First-principles data

formula  system  theory  remark  ΔEr for forming the adsorbed products from the non-interacting reactants [eV]
amorphous HfO2 with 6.7 OH per nm²  reaction O-H* + HfCl4 → O-HfCl3* + HCl at a full inhibitor layer of 1,2-ethanedithiol (bound by ethanedithiol + OH* → C2H5S2* + H2O; 3.3 per nm²), 1.19 nm² cell  HSE06-D3(BJ)//r2SCAN+rVV10  not checked against measurements; one patch of a glass that a learned potential made  -1.30